Simulation summary

Within r2SCAN meta-GGA, hydrogen interstitial in melt-quenched amorphous InGaZnO4 (3 K/ps) (charge +1, as a hydroxyl whose O is bonded to Zn at 2.02 Å, Ga at 2.16 Å, In at 2.32 Å, with the next O 1.74 Å from H) (remark: a learned potential made the glass; this method's wavenumbers just missed their lab check) is found to have a calculated harmonic O-H stretch frequency of 3201 1/cm, an O–H bond distance of 0.991 angstrom and a H Bader charge of 0.61 e.